First-principles data

Crystal	System	Functional	Remark	Result
substitutional F at the Ti site 1.1 Å below the Si/Ti-terminated Ti5Si3(0001) surface	F moves off-site on relaxation	rev-vdW-DF2	a whole plane shifted sideways, so it may depend on the slab's size; metastable, as the impurity lies over 1 eV lower away from the site	vertical offset of F above the highest atoms of the clean substrate 0.83 angstrom; off-center displacement of F 1.96 angstrom; nearest-neighbor F–Ti distance 2.10 angstrom; AIM atomic charge q_F -0.80 e; largest atomic displacement in the host lattice 1.16 angstrom
substitutional F at the Mo site 1.1 Å below the Si-terminated (112) surface of tetragonal MoSi2	F moves off-site on relaxation	rev-vdW-DF2	metastable, as the impurity lies over 1 eV lower away from the site	vertical offset of F above the highest atoms of the clean substrate -0.18 angstrom; off-center displacement of F 1.76 angstrom; nearest-neighbor F–Si distance 1.76 angstrom; AIM atomic charge q_F -0.89 e; largest atomic displacement in the host lattice 0.74 angstrom